PBEsol gives Al1 N4 Sc2 Y1(010) in Cm, No. 8 (d<sub>slab</sub> = 6.3 Å) an ionization potential of 3.73 eV.
PBE gives a neutral Se vacancy in Zn2SSe in P-4m2 (under +3% of biaxial strain in the (001) plane, 32-atom cell) a mean outward displacement of first-shell atoms from the defect site of -0.124 Å and a maximum host-atom displacement Δr<sub>max</sub> of 0.739 Å.